Calculations on CuIn3Sb2Se2 [P-4m2, tetragonal] with DFT-PBEsol yield a volume of 29.1 Å³ per atom.
With DFT (LDA), we obtain for WMoPd4 [P4/mmm] a density of states within about 0.2 eV of the Fermi level of 0.731 states/eV per atom.
Calculations on MnPt2Al4 [R-3m, rhombohedral] with DFT-PBEsol (remark: doubtful) yield a magnetocrystalline anisotropy (positive for an easy axis) of -0.265 meV/atom and a magnetocrystalline anisotropy per volume (positive for an easy axis) of -2.868 MJ/m³.
With B1WC, we obtain for MgMn4Se2Te3 [I-4m2] (spins ferromagnetic) a net moment of 2.00 μB per atom.
Calculations on TiW2TaC4 [P2/m, monoclinic] with rSCAN yield a calculated band gap of 0.00 eV.
Calculations on PdCuSn [P4/nmm, tetragonal] with MACE-MPA-0 (machine-learned potential) yield a shear modulus (Hill average) of 17.52 GPa, a Young's modulus (Hill average) of 49.60 GPa, an elastic constant C11 of 117.0 GPa, an elastic constant C12 of 96.18 GPa, an elastic constant C13 of 81.46 GPa and an elastic constant C33 of 126.0 GPa.
Calculations on Mo4Co3Ir [Pmm2] (at 6 GPa) with DFT (LDA) yield a density of states within about 0.2 eV of the Fermi level of 0.919 states/eV per atom.
With DFT-PBEsol, we obtain for Pd3FePt4 [P4/mmm, tetragonal] (using the Mn3FePt4 cell parameters) a density of states within about 0.2 eV of the Fermi level of 1.365 states/eV per atom, a spin polarisation near the Fermi level of -4.39 %, a shear modulus (Hill average) of 72.30 GPa, a Young's modulus (Hill average) of 198.8 GPa, an elastic constant C11 of 308.4 GPa and an elastic constant C12 of 214.1 GPa.
With DFT (LDA), we obtain for Nb3C2 [P4/mbm, tetragonal] a density of states within about 0.2 eV of the Fermi level of 0.458 states/eV per atom.
With DFT-HSE06, we obtain for Nb8Ti [I4/mmm] (-1.2% biaxial strain in the (100) plane) a volume of 17.5 Å³ per atom.
With BLYP, we obtain for MnTiF6 [P-1, triclinic] (under biaxial strain of -2% in the (010) plane) a largest spin moment on one atom of 4.502 μB.
Calculations on stannite CuMn2InSe4 (uniaxially strained by -1% along [110]) with vdW-DF-C09 yield a calculated smallest direct gap of 0.939 eV.